Simulation summary

With HSE06 hybrid DFT, we obtain for Ti substituting for Nb (site 2 of 2) in NbRh in Pmma (1 in 12) (remark: doubtful: the cells may differ in a second way, such as a distortion that only some of them made, so their differences needn't come from the stated change) a substitution energy E<sub>sub</sub> of -1.30 eV.
With r2SCAN meta-GGA, we obtain for oxygen-site nitrogen in RaBiO<sub>2</sub>I in C2/c, monoclinic (1 in 12) a substitution energy E<sub>sub</sub> of 4.97 eV.
With rVV10, we obtain for arsenic-site bismuth in β-As<sub>2</sub>Te<sub>3</sub> (1 in 14) a substitution energy E<sub>sub</sub> of -0.42 eV.
With r2SCAN meta-GGA, we obtain for titanium-site magnesium in cubic Laves phase TiCo<sub>2</sub> (1 in 8) a substitution energy E<sub>sub</sub> of 1.04 eV.